With DFT-r2SCAN, we obtain for neutral interstitial N in monoclinic Al8Fe4Ca (C2/m) (26-atom supercell, elemental reference states) (remark: doubtful: it includes the strain energy of another functional's geometry) an E_f of -0.89 eV.
With PET-OMAD-S (machine-learned potential), we obtain for neutral antisite Sn on the Se sublattice in monoclinic Sn4SeTe3 (P2/c) (32-atom supercell, elemental reference states) an E_f of 1.24 eV.
With PET-OMat-S (machine-learned potential), we obtain for neutral antisite Ti on the Nb sublattice in tetragonal Nb2Ti2SrO6 (P4/mmm) (44-atom supercell, elemental reference states) an E_f of -1.06 eV.
Calculations on neutral interstitial H in orthorhombic Hf2MgO5 (Cmc21) (32-atom supercell, elemental reference states) with DFT-r2SCAN yield an E_f of 2.08 eV.
Calculations on a neutral Mg-site vacancy (4-fold site) in monoclinic Sn2CdMg3O8 (C2/m) (28-atom supercell, elemental reference states) with MACE-MPA-0 (machine-learned potential) yield an E_f of 7.53 eV.
With PET-OMAD-S (machine-learned potential), we obtain for a neutral Ir-site vacancy (site 2 of 2) in orthorhombic PbIr2Y5 (Fmmm) (32-atom supercell, elemental reference states) an E_f of 2.07 eV.
Calculations on a neutral Hf vacancy in HfTaAl4 (F-43m) (48-atom cell, from the pure elements) with DFT-PBEsol yield an E_f of 2.80 eV.
Calculations on a neutral Si-site vacancy in orthorhombic RhMgSi2 (Cmcm) (32-atom supercell, elemental reference states) with optB88-vdW (remark: doubtful: it includes the strain energy of another functional's geometry) yield an E_f of 1.12 eV.